Calculated properties

| crystal | symmetry | theory | result |
|---|---|---|---|
| Tl2ZrCl5F | I4mm | r2SCAN+rVV10 | Zr–F nearest-neighbor distance 1.95 angstrom; Zr–Cl nearest-neighbor distance 2.47 angstrom; Tl–Cl nearest-neighbor distance 3.42 angstrom |
| La2NiPdSi4 | Amm2 | DFT-r2SCAN | ħω_p 4.19 eV; Fermi-surface rms average of v_F 5.55 ×10⁵ m/s; ρλ 16.7 ×10⁻¹⁶ Ω m²; min. plasma freq. 3.15 eV; maximum plasma frequency 4.68 eV; figure of merit ρλ along the optimal transport axis 13.6 ×10⁻¹⁶ Ω m² |
| CsUO2(NO3)3 | R-3c | DFT-r2SCAN | rigidity modulus 3.1 GPa; Young's modulus E 8.5 GPa; Poisson's ratio ν 0.37; density 3.70 g cm⁻³; bulk modulus (K) 10.9 GPa; universal anisotropy factor A_U 3.9 |
| Ba3Bi2RuO9 | P-1 | DFT-r2SCAN | Curie-Weiss temperature θ_CW -69 K |